Computed values

Crystal, Symmetry, System, Method, Remark, Result
MoSe2Te2Ti, P3m1, -, MVS, -, density of states within about 0.4 eV of the Fermi energy 0.389 states/eV per atom
Al4OsRu, Pmc21, 1/1 superlattice, r2SCAN meta-GGA, -, density of states within about 0.4 eV of the Fermi energy 0.362 states/eV per atom
Fe2MoPt4W, P4/mmm, 2/2 superlattice, HSE06 hybrid DFT, -, density of states within about 0.4 eV of the Fermi energy 0.376 states/eV per atom; spin polarization near E_F -9.54 %; largest on-site spin moment 3.467 μ_B
BaHgSnSr, P4/mmm, 1/1 superlattice, AM05, -, density of states within about 0.4 eV of the Fermi energy 0.582 states/eV per atom
Sc2AsBi, R-3m, -, vdW-DF3-opt2, -, density of states within about 0.4 eV of the Fermi energy 0.282 states/eV per atom
Ag2AsSe4Sn, P1, -, optB88-vdW, -, density of states within about 0.4 eV of the Fermi energy 0.390 states/eV per atom
Pt2Pd2Ni2AlGa, Pmmm, 1 + 1 superlattice, HSE06 hybrid DFT, -, density of states within about 0.4 eV of the Fermi energy 0.203 states/eV per atom; spin polarization near E_F -16.70 %; largest on-site spin moment 0.929 μ_B
CoNiPt2, Pmmm, 1 + 1 superlattice, DFT-LDA, -, density of states within about 0.4 eV of the Fermi energy 1.399 states/eV per atom; spin polarization near E_F -28.53 %; largest on-site spin moment 1.795 μ_B
AuCuRh2Ta2, P4mm, 2/2 superlattice, DFT (PBEsol), -, density of states within about 0.4 eV of the Fermi energy 0.613 states/eV per atom
MoS8Ta2Zr, Cm, -, rev-vdW-DF2, -, density of states within about 0.4 eV of the Fermi energy 0.529 states/eV per atom
CsCl-type AlIr, -, -, DFT (PBEsol), -, density of states within about 0.4 eV of the Fermi energy 0.345 states/eV per atom
HfNbS2Te2, P3m1, -, LAK, -, density of states within about 0.4 eV of the Fermi energy 0.451 states/eV per atom
CdCoRhTa, I-4m2, -, MS-B86bl, -, density of states within about 0.4 eV of the Fermi energy 0.443 states/eV per atom
Ag2Cu2GaInSc2, P-4m2, 1/1 superlattice, DFT (PBEsol), -, "density of states within about 0.4 eV of the Fermi energy 0.376 states/eV per atom; G_H 33.92 GPa; VRH-averaged elastic modulus E 92.15 GPa; ν_H 0.358; polycrystalline longitudinal sound velocity 4.447 km/s; speed of sound (shear waves, polycrystal) 2.090 km/s"
HgSeTe2Zn2, C222, -, r2SCAN meta-GGA, -, density of states within about 0.4 eV of the Fermi energy 0.037 states/eV per atom
SSeTa, R3m, 2/2 superlattice, r2SCAN+D3(BJ), -, density of states within about 0.4 eV of the Fermi energy 0.477 states/eV per atom
Fe3Pd2Pt2Ni, P4/nmm, 2 + 2 superlattice, r2SCAN meta-GGA, -, density of states within about 0.4 eV of the Fermi energy 0.626 states/eV per atom; spin polarization near E_F -56.61 %; largest on-site spin moment 3.462 μ_B; orbital magnetic moment μ_L of the most magnetic species 0.059 μ_B
SrCaMg2Cu4, P4/mmm, 1 + 1 superlattice, PBEsol+D3, -, density of states within about 0.4 eV of the Fermi energy 0.440 states/eV per atom
Hf2Ru, P4/mmm, -, DFT (PBEsol), -, density of states within about 0.4 eV of the Fermi energy 0.723 states/eV per atom
In4STe, Cm, 1/1 superlattice, WC, -, density of states within about 0.4 eV of the Fermi energy 0.321 states/eV per atom
AlBi4InSr2, Pmma, 2/2 superlattice, mTASK, "doubtful: the k-mesh, or the interpolation on it, may be too coarse", density of states within about 0.4 eV of the Fermi energy 0.362 states/eV per atom
FePd3Pt4, I4/mmm, -, DFT (PBEsol), doubtful, density of states within about 0.4 eV of the Fermi energy 1.129 states/eV per atom
SSe2TeZr8, P2/m, 2/2 superlattice, r2SCAN meta-GGA, -, density of states within about 0.4 eV of the Fermi energy 0.516 states/eV per atom
Ag2Au8NbTa, P4/mmm, 1/1 superlattice, TPSS, -, density of states within about 0.4 eV of the Fermi energy 0.477 states/eV per atom